First-principles data

| Compound | Space group | System | Theory | κph [W/(m·K)] | κ_lat without phonon-isotope scattering [W/(m·K)] | κL at 100 nm grain size [W/(m·K)] | Lattice thermal diffusivity αL [mm²/s] | CV [MJ/(m³ K)] | Heat-capacity-weighted anharmonic linewidth (% of frequency) |
|---|---|---|---|---|---|---|---|---|---|
| orthorhombic Gd2TiO5 | - | for T = 300 K | r2SCAN | 2.2 | 2.3 | 1.8 | 0.91 | 2.46 | 4.6 |
| Cu2CdGeTe3Se | Cm | at 300 K | r²SCAN+rVV10 | 4.2 | 4.2 | 2.1 | 2.8 | 1.49 | 2.2 |